Computed values

Q: What does r²SCAN+SOC give for titanium tungsten nitride (TiWN2) [P3m1]?
A: The density of states within about 0.4 eV of the Fermi level is 0.565 states/eV per atom.

Task: estimate the r²SCAN+rVV10 result for the (110) surface plane of Zr2AgIn intermetallic [P4/mmm] (4.4 Å film).
Answer: surface energy 1.63 J/m²

Task: estimate the MACE-MPA-0 (machine-learned potential) result for a neutral Zr-on-Mg antisite (site 1 of 5) in CaMg14Zr [P4/mmm] (32-atom cell, from the pure elements).
Answer: formation energy 0.15 eV

Task: estimate the GFN1-xTB (tight binding) result for SiGe3C6 [Cm].
Answer: hole mass (harmonic mean over directions) 0.405 m_e and energy of mixing from Si2C3 and Ge2C3 in the Cm structure -11.04 meV/atom

Q: What does DFT (r2SCAN) give for a neutral Mg vacancy (14-fold site) in CaMg8Al4 [C2/m] (26-atom cell)?
A: The density of states within about 0.4 eV of the Fermi level is 0.382 states/eV per atom.

Task: estimate the DFT (LDA) result for bismuth at the copper position (Bi_Cu) (site 2 of 2) in Cu3SbSe4 [I-42m] (1 in 24).
Answer: density of states within about 0.4 eV of the Fermi level 0.401 states/eV per atom

Task: estimate the LAK result for phosphorus at the nitrogen position (P_N) in Ba3ZnN2O [P4/mmm] (1 in 8).
Answer: computed widest gap near the Fermi level 0.962 eV and computed gap between filled and empty levels 0.962 eV

Task: estimate the DFT (LDA) result for the (100) surface of Sn4PSe3 [I4/mmm] (14.5 Å film).
Answer: density of states within about 0.2 eV of the Fermi level 0.408 states/eV per atom

Task: estimate the DFT (r2SCAN) result for hafnium at the niobium position (Hf_Nb) (next to 12 Co, 1 Nb and 3 W) in TaNb2WCo8 intermetallic [P3m1] (1 in 6).
Answer: density of states within about 0.4 eV of the Fermi level 1.392 states/eV per atom

Task: estimate the DFT (r2SCAN) result for selenium at the tellurium position (Se_Te) (site 1 of 2) in Cu2ZnSiSTe3 [Cm] (1 in 12).
Answer: lattice constant a 8.105 Å, lattice constant b 8.217 Å, lattice constant c 6.978 Å, mean distance from the doped site to its 4 nearest neighbours 2.471 Å and change in volume per atom -1.302 %

Q: What does PET-OMat-S (machine-learned potential) give for Cu2GeSeTe2 [Imm2] (remark: without LO-TO splitting)?
A: The highest zone-center phonon is 209 cm⁻¹.

Q: What does MACE-MPA-0 (machine-learned potential) give for a nanosheet of HfSbTe4 [C2/m] (1 layer) (remark: doubtful: it includes the strain energy of another functional's geometry)?
A: The formation energy is -0.46 eV per atom.

Q: What does DFT (r2SCAN) give for the (010) surface plane of RhZn2Ga intermetallic [P21/m] (6.2 Å film)?
A: The mean distance to the nearest neighbour is 2.568 Å, the distance between the film's outermost nuclei is 4.854 Å and the shortest distance between two atoms is 2.497 Å.

Q: What does DFT-PBEsol give for gallium at the cadmium position (Ga_Cd) in stannite-type Cu2CdSiTe4 (1 in 4) (remark: doubtful)?
A: The net spin moment of the cell is 0.249 μB and the largest spin moment on one atom is 0.037 μB.

Task: estimate the r²SCAN+SOC result for tin at the gold position (Sn_Au) in copper gold oxide (CuAuO2) [I4122] (1 in 8) (remark: doubtful: it includes the strain energy of another functional's geometry).
Answer: substitution energy -2.04 eV

Q: What does DFT-PBEsol give for the (110) surface plane of MnPd4Al5 intermetallic [P4/mmm] (6.4 Å film)?
A: The magnetic moment is 0.27 μB per atom.